MnVSn2Se8 in P-1, No. 2 by r2SCAN+rVV10 (remark: not the ground state) → average distance from V to its 6 nearest neighbors 2.547 Å
Ca2Sc2Sb2P in I4/mmm, No. 139 by SG4 (remark: doubtful: it includes the strain energy of another functional's geometry) → ΔHf -1.1 eV/atom
CaV2O6 in C2/m, No. 12, Cr replacing vanadium (Cr_V), 25% Cr doping by HISS → calculated ε(lowest unoccupied) − ε(highest occupied) 4.160 eV, total magnetization of the cell 1 μB, largest on-site spin moment 0.921 μB
CsLiCdTe2 in I-4m2, No. 119, Rb replacing Cs (Rb_Cs), 1-in-9 replacement by DFT-LDA (remark: doubtful: it includes the strain energy of another functional's geometry) → substitutional energy 0.3 eV
FeCo2Ni4 in R3m, No. 160 by MACE-MPA-0 (machine-learned potential) → Hill-averaged shear modulus GH 94.14 GPa, Young's modulus (Voigt–Reuss–Hill average) 243.7 GPa, elastic tensor component C11 347.3 GPa, elastic tensor component C12 134.0 GPa, elastic tensor component C13 108.2 GPa, elastic tensor component C33 382.1 GPa
Cs2K2ZnSb2 in R-3m, Ge substituting for Sb, 1 in 8 by HSE (remark: doubtful) → calculated maximum gap around the Fermi energy 0.718 eV, calculated ε(lowest unoccupied) − ε(highest occupied) 0.718 eV
Cu3SbS4 in Pmn21, Cr substituting for Sb, 1 in 4 by r²SCAN → a-axis lattice constant 7.470 Å, cell parameter along the b axis 6.489 Å, lattice parameter c 6.237 Å, doped-site bond distance d_avg, averaged over the 4 nearest neighbours 2.236 Å, relative change in volume per atom -2.353 %
(100)-oriented SrHN surface in I4mm, No. 107, 9.4 Å thick film by HSE → conduction band minimum below the vacuum level 1.3 eV
(001)-oriented Ba2SnTe3 surface in C2/c, No. 15, 4.5 Å thick film by PET-OMAD-S (machine-learned potential) → γ_surf 0.4 J m⁻²
(110)-oriented ordered Cd0.5Zn0.5S surface in Pmn21, No. 31, 3.4 Å thick film by r²SCAN → γ_surf 0.3 J m⁻²
CaTlTeI, Br substituting for I in a sheet, 1 in 9 by GGA-PBEsol (remark: doubtful) → ionisation energy 6.0 eV
RuNi3Al4 in P4/mmm, No. 123, Fe replacing Ni (Fe_Ni) (next to 8 Al and 6 Ni), 1-in-12 replacement by GGA-PBEsol → DOS within ~0.4 eV of EF 0.445 states/eV per atom, spin polarization P close to the Fermi level 2.04 %, total magnetization of the cell 0.615 μB, largest on-site spin moment 0.679 μB